Calculated properties

Calculations on a surface Zn atom (bonded to H and 3 O; 1.4 Å below the adsorbate-free surface's top heavy atom) beside reacted SiH3(NiPr2) (split into C6H16NSi (on Ga and O) and H (on Zn)) on InGaZnO4 (amorphous, bare surface) (surface concentration Γ = 0.86 nm⁻²) with PBEsol ΔSCF on r2SCAN+rVV10 geometries (remark: its lab check passed, but had no case like this; one small patch, and a learned potential made the glass; other products may be lower) yield a core-level Zn 2p3/2 binding-energy shift (relative to the substrate's own line) of -0.16 eV.